Computed values

MgIn$_2$GeN$_4$ (No. 121), zinc atom occupying a magnesium lattice site, 1 in 4
functional: DFT (r2SCAN)
unit cell dimension a: 4.822 Å
lattice parameter c: 9.321 Å
mean distance between the dopant and its 4 nearest neighbours: 2.100 Å
per-atom volume change ΔV/V$_0$: -0.389 %

(110)-oriented Mg$_3$IrAu$_2$ surface (No. 123), 6.6 Å film
functional: hybrid DFT (HSE06)
remark: doubtful: it includes the strain energy of another functional's geometry
surface energy per unit area: 1.26 J m-2

La$_3$Y$_2$Sc$_4$Ga$_6$ (No. 22)
functional: DFT (r2SCAN)
D(E) averaged from about 0.4 eV below to about 0.4 eV above E$_F$: 0.888 states/eV per atom
energy relative to the composition-weighted average of LaSc$_2$Ga$_2$ and LaY$_2$Ga$_2$ in their I4/mmm forms: 9.717 meV/atom

CdBeHg2Te4 (I-42m)
functional: r2SCAN+D4
remark: doubtful: it includes the strain energy of another functional's geometry
ΔH$_f$: -0.32 eV/atom

Co3PdNi2 (P4/mmm), (110) surface, 5.3 Å film
functional: DFT (r2SCAN)
D(E) averaged from about 0.2 eV below to about 0.2 eV above E$_F$: 0.991 states/eV per atom
near-E$_F$ spin polarization: -71.99 %
largest on-site spin moment: 2.212 μB

(11$\bar{2}$0)-oriented Ti$_4$GeC$_2$Bi surface (No. 187), 4.7 Å film
functional: PBEsol+DMFT
largest paramagnetic-state d-shell local moment at long times: 0.196 μB
largest instantaneous d-shell magnetic moment: 1.599 μB
m*/m$_{band}$: 1.192

Ti$_3$Ni$_4$ (No. 148)
functional: r2SCAN+rVV10
D(E) averaged from about 0.4 eV below to about 0.4 eV above E$_F$: 0.772 states/eV per atom

Ba$_2$TlNbO$_6$ (No. 148), neutral vacancy on the barium sublattice, 40-atom cell, from the pure elements
functional: DFT (PBEsol)
defect formation energy: 9.05 eV

Co$_2$AlGe$_2$ (No. 164)
functional: PET-OMat-S (machine-learned potential)
G$_{Hill}$: 65.81 GPa
isotropic Young's modulus in the Voigt–Reuss–Hill (VRH) scheme: 170.8 GPa
elastic stiffness coefficient c$_{11}$: 212.3 GPa
elastic stiffness coefficient c$_{12}$: 84.48 GPa
elastic stiffness coefficient c$_{13}$: 93.17 GPa
elastic stiffness coefficient c$_{33}$: 326.7 GPa

(010)-oriented KSr$_2$RuO$_5$ surface (No. 71), 6.1 Å film
functional: DFT (PBEsol)
remark: not the ground state
surface energy per unit area: 0.88 J m-2

RuCu$_8$Al$_3$ (No. 156)
functional: rev-vdW-DF2
D(E) averaged from about 0.4 eV below to about 0.4 eV above E$_F$: 0.366 states/eV per atom

(100)-oriented BaRuIrGe$_2$ surface (No. 119), 4.3 Å film
functional: hybrid DFT (HSE06)
remark: doubtful: it includes the strain energy of another functional's geometry
surface energy per unit area: 1.48 J m-2

Pd3Te2 (R32), (0001) surface, 10.6 Å film
functional: r2SCAN+rVV10
surface energy per unit area: 1.28 J m-2

(110)-oriented Mg$_3$Sc$_4$Cu surface (No. 123), 4.6 Å film
functional: r2SCAN+D3(BJ)
E$_{vac}$ − E$_F$: 3.50 eV

TaNb$_4$Se$_2$S$_2$ (No. 12)
functional: DFT (PBEsol)
D(E) averaged from about 0.4 eV below to about 0.4 eV above E$_F$: 0.511 states/eV per atom

BaSrAg$_6$In (No. 156)
functional: r2SCAN+SOC
V/N: 24.0 Å3/atom

La$_2$Ir$_2$RhHg (No. 12)
functional: PET-MAD-S 1.6 (machine-learned potential)
G$_{Hill}$: 37.82 GPa
isotropic Young's modulus in the Voigt–Reuss–Hill (VRH) scheme: 103.3 GPa
maximum zone-centre vibrational frequency of the computational cell: 215.6 1/cm
energy relative to the composition-weighted average of La$_2$Rh$_3$Hg and La$_2$Ir$_3$Hg in their R$\bar{3}$m forms: 0.035 meV/atom
ν$_H$: 0.365
longitudinal acoustic velocity (polycrystalline average): 3.667 km s⁻¹

Ca$_2$LaIn$_9$ (No. 123), zinc atom occupying an indium lattice site (site 4 of 4), 1 in 18
functional: DFT (PBEsol)
D(E) averaged from about 0.4 eV below to about 0.4 eV above E$_F$: 0.486 states/eV per atom

(101)-oriented CaLaCo$_4$As$_4$ surface (No. 123), 11.1 Å film
functional: DFT (PBEsol)
net magnetization: 0.11 μB/atom

Mg8LaSb6 (R-3)
functional: PET-OMat-S (machine-learned potential)
compression modulus: 40 GPa

AgCu (P4/nmm), (101) surface, 8.3 Å film
functional: r2SCAN+D3(BJ)
remark: doubtful: it includes the strain energy of another functional's geometry
surface energy per unit area: 1.74 J m-2

CaCu2As2 (P-3m1), Ge substituting for As, 1 in 18
functional: DFT-LDA
D(E) averaged from about 0.4 eV below to about 0.4 eV above E$_F$: 0.611 states/eV per atom

ZrTi$_2$VSi$_8$ (No. 38), neutral vacancy on the silicon sublattice (next to 4 Si, 2 Ti and 2 V), 36-atom cell
functional: hybrid DFT (HSE06)
D(E) averaged from about 0.4 eV below to about 0.4 eV above E$_F$: 0.222 states/eV per atom

Li$_4$NCl (No. 12), manganese atom occupying a lithium lattice site (6-fold site), under -1.5% of biaxial strain in the (10-10) plane (on the ordered crystal's own axes), 1 in 16
functional: DFT (PBEsol)
unit cell dimension a: 6.323 Å
lattice parameter b: 3.558 Å
lattice parameter c: 6.775 Å
mean distance between the dopant and its 6 nearest neighbours: 2.149 Å
per-atom volume change ΔV/V$_0$: 0.336 %